Computed values

cubic ZrOs (Pm-3m) (partner: sapphire(0001)) was studied in r2SCAN meta-GGA, where its work of adhesion on sapphire(0001) (r2SCAN) equals 3.07 J/m².
B2 HfOs (partner: sapphire(0001)) was studied in r2SCAN meta-GGA, where its work of adhesion on sapphire(0001) (r2SCAN) equals 3.12 J/m².